DFT results

1. V$_4$ZnC$_2$S (P-6m2): r2SCAN field gradient Vzz (Zn) -6.78 ×10²¹ V/m², field gradient's asymmetry (Zn) 0.00, quadrupole coupling size (Zn) 20.0 MHz, highest NQR line (Zn) 6.00 MHz, field gradient Vzz (C) 0.38 ×10²¹ V/m², field gradient's asymmetry (C) 0.00